formula	symmetry	case	theory	remark	result
Ir3Si2	C2/m, monoclinic	-	DFT (PBEsol)	-	DOS within ~0.4 eV of EF 0.225 states/eV per atom
MoSe6W	P4/n, tetragonal	-	r2SCAN meta-GGA	-	hole conductivity effective mass (directional harmonic mean) 2.289 mₑ
N3Sc2Ti	P-3m1, trigonal	constrained to the Sc2HfN3 lattice	DFT (PBEsol)	-	DOS within ~0.2 eV of EF 0.250 states/eV per atom; Drude ħω_p (rms average over x, y and z) 4.207 eV; intraband plasma frequency ωp (E ∥ ab) 4.699 eV; Drude plasma energy ħω_p along the c axis 2.990 eV; orientationally averaged ρλ figure of merit 16.06 10⁻¹⁶ Ω m²; ρλ figure of merit for basal-plane transport 12.98 10⁻¹⁶ Ω m²
Cu2NiZn	P4/mmm, tetragonal	-	HSE06 hybrid DFT	doubtful: it includes the strain energy of another functional's geometry	enthalpy of formation -0.10 eV/atom
PtTa	P4/mmm, tetragonal	-	HSE06 hybrid DFT	-	softest optical mode frequency at q = 0 (negative if unstable) 117.9 cm-1
BiScSeTe2	R-3m	-	r2SCAN+rVV10	-	ρ_calc 6.393 g/cm3; average nearest-neighbour interatomic distance 2.918 Å; length of lattice vector a 4.155 Å; average nearest-neighbor distance at the 6-coordinate Sc site 2.870 Å
B2NbW	Amm2, orthorhombic	-	MACE-MPA-0 (machine-learned potential)	-	enthalpy of formation -0.61 eV/atom
Ag4SbSn	P4/mmm, tetragonal	biaxial ε∥ = +1.5%, (110) plane	r2SCAN+SOC	-	volume per atom 20.5 Å³/atom